First-principles data

* amorphous Ga-Zn mixed oxide with a molar Ga-to-Zn ratio of 5:1, Ga atom (bonded to 4 O; 3.94 Å from the defect) at interstitial H (charge -1; as a hydroxyl; nearest metals Zn at 2.4 Å, Ga at 2.4 Å, Ga at 2.9 Å, Ga at 3.1 Å and Ga at 3.6 Å): HSE06 on r2SCAN geometries (remark: such values missed their lab check; a learned potential made the glass; metals trap two of the electrons, and in HSE06 such forms are almost never as stable as charge +1; includes a lasting rearrangement of the glass) nuclear quadrupole coupling constant C_Q of ⁷¹Ga -17.3 MHz
* amorphous 1:1:4 indium-gallium-zinc oxide, Ga atom (bonded to 4 O; 3.81 Å from the defect) (the higher in coupling of 2 such) at interstitial H (charge -1; as H on metal; nearest metals Zn at 1.6 Å, Zn at 1.7 Å, Zn at 2.9 Å, Ga at 3.2 Å and In at 3.5 Å): LAK on r2SCAN geometries (remark: such values missed their lab check; a learned potential made the glass; usually not the lowest form at this charge; includes a lasting rearrangement of the glass) nuclear quadrupole coupling constant C_Q of ⁷¹Ga 12.6 MHz
* Ga$_{2}$O$_{3}$ with an amorphous structure, Ga atom (bonded to 5 O; 3.44 Å from the defect) at interstitial H (charge -1; as H on metal; nearest metals Ga at 1.5 Å, Ga at 1.9 Å, Ga at 2.9 Å, Ga at 3.2 Å and Ga at 3.3 Å): HSE06 on r2SCAN geometries (remark: such values missed their lab check; a learned potential made the glass; usually not the lowest form at this charge) nuclear quadrupole coupling constant C_Q of ⁷¹Ga 11.0 MHz
* amorphous In-Ga-Zn oxide (In:Ga:Zn = 2:2:1), Ga atom (bonded to 4 O; 3.01 Å from the defect) at interstitial H (charge -1; as H on metal; nearest metals In at 1.9 Å, In at 2.0 Å, Ga at 2.8 Å, Ga at 3.0 Å and In at 3.3 Å): LAK on r2SCAN geometries (remark: such values missed their lab check; a learned potential made the glass; usually not the lowest form at this charge) nuclear quadrupole coupling constant C_Q of ⁷¹Ga 14.2 MHz
* amorphous In-Ga-Zn oxide (In:Ga:Zn = 1:4:1), Ga atom (bonded to 5 O at 1.84 to 2.15 Å), defect-free, quenched sample 2: r2SCAN with semicore states (remark: such values missed their lab check; a learned potential made the glass) nuclear quadrupole coupling constant C_Q of ⁷¹Ga -21.9 MHz
* amorphous Ga-Zn mixed oxide with a molar Ga-to-Zn ratio of 1:2, Ga atom (bonded to 4 O; to 5 O without the defect; 3.78 Å from the defect) at an O vacancy holding two H (charge 0; as two H on metals; the missing O was bonded to 2 Ga and 1 Zn; nearest metals Ga at 1.8 Å, Zn at 2.0 Å, Zn at 2.5 Å, Zn at 2.6 Å and Zn at 3.5 Å): LAK on r2SCAN geometries (remark: such values missed their lab check; a learned potential made the glass; includes a lasting rearrangement of the glass) nuclear quadrupole coupling constant C_Q of ⁷¹Ga 13.2 MHz
* amorphous 2:1:2 indium-gallium-zinc oxide, Ga atom (with a share of the trapped electrons; neighbours O at 1.86, 1.90, 1.91 and 1.99 Å; nearest metal In at 2.65 Å; 2.7 Å from the defect) at interstitial H (charge -1; as a hydroxyl; nearest metals Zn at 2.3 Å, In at 2.5 Å, Zn at 2.5 Å, In at 2.6 Å and Ga at 2.7 Å): HSE06 on r2SCAN geometries (remark: such values missed their lab check; a learned potential made the glass; it may ionize in a larger cell; metals trap two of the electrons, and in HSE06 such forms are almost never as stable as charge +1; includes a lasting rearrangement of the glass) nuclear quadrupole coupling constant C_Q of ⁷¹Ga -9.2 MHz, quadrupolar asymmetry 0.84
* a-InGaZnO$_{4}$ at a low density of 4.75 g/cm³, Ga atom (bonded to 4 O at 1.81 to 1.90 Å) (the higher in coupling of 2 such), defect-free, quenched sample 1: HSE06 on r2SCAN geometries (remark: such values missed their lab check; a learned potential made the glass; the sign means little, as η is near 1) nuclear quadrupole coupling constant C_Q of ⁷¹Ga 18.5 MHz